Computed values

We ran CCSD(T)//ωB97X-D3(BJ) on the homogeneous gas-phase protolytic reaction between InH2F and H2 producing InH3 and HF and found that its heat of reaction ΔH at 298 K is 65.1 kJ mol⁻¹. When the gas-phase oxidative addition Rh(EtCp) + H2S → RhH(EtCp)(SH) is calculated with PW6B95-D3(BJ)//ωB97X-D3(BJ) (remark: the same calculation in ωB97M-V missed its lab check on transition metals' reaction enthalpies), the heat of reaction ΔH at 298 K is -200.4 kJ mol⁻¹. When the gas-phase ligand exchange Ru(Me-amd)2(CO)2 + SiH(CH3)3 → RuH(Me-amd)(CO)2 + Si(CH3)3(N(C(CH3)(NCH3))(CH3)) (Me-amd: N,N'-dimethylacetamidinate) is calculated with PBE0-D3(BJ)//ωB97X-D3(BJ) (ωB97X-V for some structures) (remark: not checked against measurements), the heat of reaction ΔH at 298 K is 11.7 kJ mol⁻¹. When the homogeneous gas reaction SiH2I2 + O → SiHI2 + OH (abstraction by O) is calculated with PW6B95-D3(BJ)//ωB97X-D3(BJ), the heat of reaction ΔH at 298 K is -71.9 kJ mol⁻¹. We ran CCSD(T)//ωB97X-D3(BJ) on the gas-phase ligand exchange WO(CH3)3Cl + Al(CH3)3 → WO(CH3)4 + Al(CH3)2Cl (remark: not checked against measurements) and found that its heat of reaction ΔH at 298 K is 0.1 kJ mol⁻¹. We ran rev-vdW-DF2//PBE0-D3(BJ) on the gas-phase reaction CH2CNCCH → CHCNC + CH2 (remark: not checked against measurements) and found that its ΔH_rxn at 298 K is 424.6 kJ mol⁻¹. We ran CCSD(T)//ωB97X-D3(BJ) on the homogeneous gas reaction in which TaF5 and Ga(CH3)3 swap ligands to yield Ta(CH3)F4 and Ga(CH3)2F (remark: not checked against measurements) and found that its heat of reaction ΔH at 298 K is 38.1 kJ mol⁻¹. We ran r2SCAN-D4//ωB97X-D3(BJ) on the gas-phase protonolysis SiCl2(CH3)(N(CH3)2) + HCl → SiCl3N(CH3)2 + CH4 and found that its heat of reaction ΔH at 298 K is -85.2 kJ mol⁻¹. We ran PW6B95-D3(BJ)//ωB97X-D3(BJ) on the gas-phase abstraction Sc(Me-amd)Cp2 + OH → Sc(CH3NC(CH2)NCH3)Cp2 + H2O (Me-amd: N,N'-dimethylacetamidinate) (remark: the same calculation in ωB97M-V missed its lab check on transition metals' reaction enthalpies) and found that its heat of reaction ΔH at 298 K is -89.5 kJ mol⁻¹. When the homogeneous gas-phase protolytic reaction between AlF3 and CH3SH producing Al(CH3S)F2 and HF is calculated with PBE0-D3(BJ)//ωB97X-D3(BJ), the heat of reaction ΔH at 298 K is 63.5 kJ mol⁻¹. When gas-phase Cu(acac)2 + NH2 -> Cu(CH3C(O)CHC(CH2)O)(acac) + NH3 (acac: acetylacetonate) is calculated with PBE0-D3(BJ)//ωB97X-D3(BJ) (remark: the same calculation in ωB97M-V missed its lab check on transition metals' reaction enthalpies), the heat of reaction ΔH at 298 K is -54.5 kJ mol⁻¹. We ran PBE0-D3(BJ)//ωB97X-D3(BJ) on the gas-phase ligand exchange NbH3Cp2 + AlCl3 → NbH2Cp2Cl + AlHCl2 (remark: not checked against measurements) and found that its heat of reaction ΔH at 298 K is 66.3 kJ mol⁻¹. When the gas-phase ligand exchange MoHCp(CO)3 + SiH2Cl2 → MoCpCl(CO)3 + SiH3Cl is calculated with PBE0-D3(BJ)//ωB97X-D3(BJ) (remark: not checked against measurements), the heat of reaction ΔH at 298 K is 64.1 kJ mol⁻¹. When the gas-phase protolytic release of EtCpH from (EtCp)Rh(CO)2 by HBr, leaving RhBr(CO)2 (EtCpH: 1-ethylcyclopentadiene) is calculated with PBE0-D3(BJ)//ωB97X-D3(BJ) (remark: the same calculation in ωB97M-V missed its lab check on transition metals' reaction enthalpies), the heat of reaction ΔH at 298 K is 79.2 kJ mol⁻¹. We ran ωB97M-V//ωB97X-D3(BJ) (ωB97X-V for some structures) on the gas-phase protolysis Ni(dmap)2 + N2H4 → Ni(NH2NH)(dmap) + Hdmap (Hdmap: 1-dimethylamino-2-propanol, dmap: 1-dimethylamino-2-propoxide) (remark: this method missed its lab check on transition metals' reaction enthalpies) and found that its heat of reaction ΔH at 298 K is 84.6 kJ mol⁻¹, its Gibbs free energy of reaction at 100 °C and 1 bar is 68.2 kJ mol⁻¹, its Gibbs free energy of reaction at 200 °C and 1 bar is 63.6 kJ mol⁻¹, its Gibbs free energy of reaction at 300 °C and 1 bar is 59.0 kJ mol⁻¹ and its Gibbs free energy of reaction at 400 °C and 1 bar is 54.3 kJ mol⁻¹. We ran PW6B95-D3(BJ)//ωB97X-D3(BJ) on the gas-phase protolysis Sc(Me-amd)Cp2 + HCOOH → Sc(HCOO)Cp2 + HMe-amd (HMe-amd: N,N'-dimethylacetamidine, Me-amd: N,N'-dimethylacetamidinate) (remark: the same calculation in ωB97M-V missed its lab check on transition metals' reaction enthalpies) and found that its heat of reaction ΔH at 298 K is -49.0 kJ mol⁻¹.